Simulation summary

Calculations on the reaction O-H* + WCl5 → O-WCl4* + HCl at a full inhibitor layer of bis(dimethylamino)dimethylsilane (bound by SiMe2(NMe2)2 + H* → SiC4H12N* + C2H7N; 1.8 per nm²), less one molecule per cell, on OH-terminated amorphous Al2O3 (7.2 OH nm⁻²) (1.11 nm² of surface per supercell) with rev-vdW-DF2//r2SCAN+rVV10 (remark: not checked against measurements; one patch of a glass that a learned potential made; the slab has a lower form) yield a transition-state level, with the zero of energy at the separated reactants of -1.09 eV, a ΔE‡ (from the adsorbed state) of 0.59 eV, an increase in TS energy caused by the inhibitor, relative to the uninhibited surface, each at its best site of 0.11 eV, a ΔE, separated reactants → adsorbed products of -1.83 eV and a reaction energy to the fully separated products, referenced to the separated reactants of -1.45 eV.

Calculations on the reaction O-H* + HfI4 → O-HfI3* + HI at a full inhibitor layer of (dimethylamino)trimethylsilane (bound by SiMe3(NMe2) + H* → SiC3H9* + C2H7N; 2.8 per nm²) on amorphous SiO2 with 4.1 OH per nm² (1.45 nm² cell) with HSE06-D3(BJ)//r2SCAN+rVV10 (remark: not checked against measurements; an unconfirmed saddle; one patch of a glass that a learned potential made; the slab has a lower form) yield a transition-state level, with the zero of energy at the separated reactants of 1.22 eV, a ΔE‡ (from the adsorbed state) of 1.89 eV and an increase in TS energy caused by the inhibitor, relative to the uninhibited surface, each at its best site of 2.16 eV.